Simulation summary

Task: estimate the DFT (PBEsol) result for a neutral missing Pt atom (V_Pt) (site 1 of 2) in K3Pt2O4 (Cmcm, orthorhombic) (calculated in a cell of 36 atoms).
Answer: D(E) averaged from about 0.4 eV below to about 0.4 eV above EF 0.619 states/eV per atom

Task: estimate the optB86b-vdW result for N substituting for C (site 5 of 7) in Hf2Ta2V3C7 (R3m) (14.3% N).
Answer: D(E) averaged from about 0.4 eV below to about 0.4 eV above EF 0.387 states/eV per atom

Task: estimate the HSE06 hybrid DFT result for Ru3PtAl4(11-20) (R-3m, rhombohedral) (4.2 Å thick layer) (remark: doubtful: it includes the strain energy of another functional's geometry).
Answer: surface energy σ 2.64 J/m^2

Task: estimate the optPBE-vdW result for K3Ag5F8 (Amm2) (remark: doubtful: it includes the strain energy of another functional's geometry).
Answer: ΔE_mix vs. P63/mmc AgF and P63/mmc KF 22.25 meV atom⁻¹

Q: What does r2SCAN meta-GGA give for YbAuIn2(001) (Cmcm, orthorhombic) (7.5 Å thick layer) (remark: 4f levels left out)?
A: The calculated electronic band gap is 0.00 eV.

Task: estimate the r2SCAN meta-GGA result for Ga3As2Sb(10-10) (P31m, trigonal) (12.3 Å thick layer).
Answer: CBM depth below vacuum 3.85 eV

Task: estimate the r2SCAN meta-GGA result for Si substituting for Sn in YRh5SnP2 (P4/mmm) (1 in 4).
Answer: D(E) averaged from about 0.4 eV below to about 0.4 eV above EF 0.392 states/eV per atom

Task: estimate the r2SCAN meta-GGA result for Ca2Pt2Pd2P3(100) (I-4m2, tetragonal) (8.2 Å thick layer).
Answer: E_vac − EF 4.23 eV

Task: estimate the DFT (PBEsol) result for MgAg3ZnGa (P21/m).
Answer: formation energy per atom -0.10 eV/atom

Task: estimate the SevenNet-l3i5 (machine-learned potential) result for a neutral Ce-on-Ni antisite in CeNi2Al3 (P6/mmm) (36-atom cell, from the pure elements).
Answer: ΔEf 3.27 eV

Task: estimate the PBEsol+DMFT result for a (001) thin film of Ba2CoN2 (film thickness ~13 Å, plane indexed on the ordered lattice, C replacing the outermost N atoms).
Answer: calculated electronic band gap 0.00 eV

Q: What does AM05 give for the (11-20) surface of Mg4Rh2SnGe (P-6m2) (11.0 Å film) (remark: doubtful: it includes the strain energy of another functional's geometry)?
A: The surface energy σ is 1.19 J/m^2.

Q: What does r2SCAN meta-GGA give for TiBi4(001) (C2/c, monoclinic) (9.0 Å thick layer)?
A: The calculated electronic band gap is 0.00 eV.

Task: estimate the r2SCAN meta-GGA result for As substituting for Ge (As_Ge) in SrRu2Ge2 (I4/mmm, tetragonal) (1/10 substitution).
Answer: D(E) averaged from about 0.4 eV below to about 0.4 eV above EF 0.466 states/eV per atom

Task: estimate the DFT (PBEsol) result for a neutral Pd vacancy (next to 5 Pd, 8 Zn and 1 Zr) in ZrPd4Zn5 (P4/mmm) (40-atom cell, from the pure elements).
Answer: ΔEf 1.59 eV

Task: estimate the optB88-vdW result for C (R-3m).
Answer: calculated HOMO-LUMO gap 0.000 eV

Task: estimate the r2SCAN+D3(BJ) result for a 2D sheet of MnS6F2 (C2/m, monoclinic) (1L) (remark: not the ground state).
Answer: formation energy per atom -0.77 eV/atom

Q: What does DFT (PBEsol) give for CuInHfO4 (Pmc21, orthorhombic)?
A: The D(E) averaged from about 0.4 eV below to about 0.4 eV above EF is 0.190 states/eV per atom.

Q: What does r2SCAN meta-GGA give for Pd7Cu4Ga (P-3m1, trigonal)?
A: The calculated electronic band gap is 0.00 eV.

Q: What does SevenNet-l3i5 (machine-learned potential) give for NaCrF6 (Fm-3m, cubic)?
A: The volume is 17.7 Å³/atom.

Q: What does PET-OMAD-S (machine-learned potential) give for ScTi2PtN(100) (I4/mcm, tetragonal) (5.7 Å thick layer)?
A: The surface energy σ is 1.88 J/m^2.

Task: estimate the AM05 result for a sheet of TaPdNiTe3 (remark: doubtful).
Answer: D(E) averaged from about 0.4 eV below to about 0.4 eV above EF 0.452 states/eV per atom

Task: estimate the HSE06 hybrid DFT result for the (001) surface of Cs5HBr4 (I4/mmm) (17.6 Å film).
Answer: surface energy σ 0.08 J/m^2

Task: estimate the r2SCAN meta-GGA result for Al2Ge2O7 (P21/m, monoclinic).
Answer: calculated width of the largest electronic gap close to EF 3.804 eV and calculated HOMO-LUMO gap 3.804 eV